1. B at the bcc W Σ13 (431)[1̄11] symmetric tilt boundary, substituting for W 0.6 Å from the boundary plane, one solute atom per 1.02 nm²: DFT-r2SCAN (remark: this method missed its lab check) segregation energy relative to an interstitial site in bulk W (negative = favorable segregation) -1.53 eV